r2SCAN gives cadmium diffusion along the Σ5 (210)[001] symmetric tilt grain boundary in fcc copper (remark: this method missed its lab check; may depend on the cell's width) a minimum activation energy over directions, referenced to bulk diffusion of -0.33 eV and an activation energy in the easiest direction minus the bulk value, plus the segregation energy of -1.18 eV.